With PBEsol, we obtain for wurtzite AlSb (P63mc) (+1% biaxial strain in the (11-20) plane, other dimensions held) an average nearest-neighbour interatomic distance of 2.682 Å, a shortest Sb–neighbor distance in the first coordination shell of 2.682 Å and a longest Sb–neighbour distance in the first coordination sphere of 2.701 Å.
Calculations on ordered Ga$_{0.6}$Al$_{0.4}$As$_{0.2}$Sb$_{0.8}$ (#44) (+4.5% shear strain between [100] and [001]) with PBEsol yield an average nearest-neighbour interatomic distance of 2.590 Å, a shortest Sb–neighbor distance in the first coordination shell of 2.612 Å and a longest Sb–neighbour distance in the first coordination sphere of 2.676 Å.
Calculations on orthorhombic MgSiN2 (Pna21) (+2% uniaxial strain along [100], other dimensions held) with PBE yield an average nearest-neighbour interatomic distance of 1.845 Å, a shortest N–neighbor distance in the first coordination shell of 1.750 Å and a longest N–neighbour distance in the first coordination sphere of 1.788 Å.
With PBEsol, we obtain for a 2D slab of As$_{3}$In$_{2}$GaSe$_{6}$Te$_{3}$ an average nearest-neighbour interatomic distance of 2.681 Å, an out-of-plane distance between the outermost atoms of 6.389 Å, a length of lattice vector a of 6.737 Å and an avg. NN distance at the As site (6 neighbors) of 2.785 Å.